{"formula": "the gas-phase protolysis BCl(CH3)2 + HCl → BCl2CH3 + CH4", "xc": "transition-state theory with Eckart tunneling on ωB97M-V//ωB97X-D3(BJ)", "remark": "this method missed its lab check on rates", "log10 of the bimolecular rate constant in cm³/(molecule·s) at 100 °C (high-pressure limit)": -28.9, "log10 of the bimolecular rate constant in cm³/(molecule·s) at 200 °C (high-pressure limit)": -25.7, "log10 of the bimolecular rate constant in cm³/(molecule·s) at 300 °C (high-pressure limit)": -23.5, "log10 of the bimolecular rate constant in cm³/(molecule·s) at 400 °C (high-pressure limit)": -21.9}